Formula, System, Method, C-C bond length of the adsorbed species [Å]
Al(N(CH3)2)(Me-amd) adsorbed on Al-terminated NiAl(100), "Me-amd: N,N'-dimethylacetamidinate", rev-vdW-DF2, 1.52